Calculations on a (010)-oriented surface of La2GaN3 (C2/c) (2 La termination above 2 N) with r²SCAN yield a filled surface-state position with respect to the VB maximum of 0.21 eV, an energy separation of unfilled surface states below the conduction-band bottom of 0.86 eV and a half the trace of the surface stress tensor (tensile positive) of 2.3 N/m.
With r²SCAN, we obtain for a (110)-oriented surface of Mg3V2O8 (Cmce) (O termination above a half layer of O and MgVO) a filled surface-state position with respect to the VB maximum of 0.79 eV and a half the trace of the surface stress tensor (tensile positive) of 0.3 N/m.
With r²SCAN, we obtain for a (110)-oriented surface of double perovskite Ba2InSbO6 (2 O termination above Ba2InSbO2) a filled surface-state position with respect to the VB maximum of 0.56 eV and a half the trace of the surface stress tensor (tensile positive) of -0.3 N/m.
With r²SCAN, we obtain for a (10-1)-oriented surface of Ba2V3O9 (P21) (O (out of BaO) termination above Ba (out of BaO) and O) a filled surface-state position with respect to the VB maximum of 0.33 eV and a half the trace of the surface stress tensor (tensile positive) of 0.7 N/m.